V_O with added H near the a-Al2O3/a-SiO2 interface (0.5 Å into the a-SiO2 from interface 1) was studied in TASK (remark: one site in one model; a metastable level in HSE06; the defect moves or rebonds away from this site; includes a wider rearrangement of the stack; an unsure charge correction; the same calculation in HSE06 missed its lab check), where its transition level above valence band of amorphous Al2O3 (+1/0) equals 4.44 eV.